Calculated properties

1. NbV3O10 (P-4m2, No. 115): r2SCAN+rVV10 net magnetic moment 0.00 μB per atom
2. BaSr2PbTe4 (Pmm2, No. 25): r2SCAN+rVV10 net magnetic moment 0.00 μB per atom
3. Ag2InIrO4 (P-31m, No. 162): HSE06 net magnetic moment 0.00 μB per atom
4. (NS2)(AsF6) (C2/m): rev-vdW-DF2 net magnetic moment 0.00 μB per atom
5. CaCl2 (P42/mnm): r2SCAN net magnetic moment 0.00 μB per atom
6. RhAsSe (Pmn2_1, No. 31): r2SCAN+rVV10 net magnetic moment 0.00 μB per atom
7. Ac2InGe2 (P4/mbm, No. 127): PBEsol net magnetic moment 0.00 μB per atom
8. Lu2CO (P4/mmm): r2SCAN net magnetic moment 0.00 μB per atom